Calculated properties

| crystal | symmetry | case | method | remark | a_iso(⁶⁷Zn) [MHz] | axial component (A∥ − A_iso)/2 of the ⁶⁷Zn hyperfine tensor [MHz] |
|---|---|---|---|---|---|---|
| wurtzite AlN | P63mc | Zn on Al's site next to a vacancy of Al, charge 0, spin 1, about Cs symmetry, nucleus: Zn with 4 N at 1.98 to 2.04 Å, part of the defect, 3.16 Å from the atom with the most spin | HSE06 hybrid DFT | the ground state is unsure; may be spin-contaminated; the isotropic part lacks core polarization | 10.2 | 1.09 |
| wurtzite zinc oxide | - | Li_Zn–V_O complex, charge 0, spin 1/2, about Cs symmetry, nucleus: Zn with 3 O at 1.93 to 1.94 Å, 3.27 Å from the atom with the most spin | DD-PBE0 on HSE06 geometries | this charge is never the stable one; the isotropic part lacks core polarization | 88.0 | 6.29 |
| monoclinic gallium oxide | - | Fe_Ga–Zn_Ga complex, charge 0, spin 2, on the Ga site with 4 O at a mean 1.84 Å and the Ga site with 6 O at a mean 2.00 Å, about C1 symmetry, nucleus: Zn with 4 O at 1.90 to 2.03 Å, part of the defect, 3.37 Å from the atom with the most spin | HSE06 hybrid DFT | the isotropic part lacks core polarization | 1.55 | 0.25 |
| α-alumina | #167 | C_Al–Zn_Al complex, charge +1, spin 1/2, about C1 symmetry, nucleus: Zn with 5 O at 1.93 to 2.14 Å, part of the defect, 1.94 Å from the atom with the most spin | HSE06 hybrid DFT | the isotropic part lacks core polarization | -17.9 | 3.12 |